First-principles data

Compound; Case; Method; Vibrational zero-point energy [eV]; Lowest normal-mode frequency (harmonic) [1/cm]; max. harmonic vib. freq. [1/cm]
gaseous InCl(OMe)⁺; singlet, cation of: chloro(methoxo)indium; ωB97X-D3(BJ); 1.173; 78; 3184